DFT results

formula & space group & system & theory & result \\
\hline
titanium tantalum oxide TiTaO$_{4}$ & #13 & - & MACE-MPA-0 (machine-learned potential) & cell volume per atom 11 Å³ per atom \\
indium gallium phosphide In$_{3}$Ga$_{2}$P$_{5}$ & #5 & - & HSE06 & calculated maximum gap around the Fermi energy 1.819 eV; calculated electronic gap between occupied and empty levels 1.819 eV \\
MgZn7O8 & C2 & neutral Zn vacancy (site 1 of 4), 32-atom cell & WC & net magnetic moment of the simulation cell (spin only) 1.927 μ_B; maximum site-projected spin moment 0.332 μ_B \\
Al5P2Sb3 & Imm2 & - & HSE06 & calculated minimum direct band gap 1.025 eV \\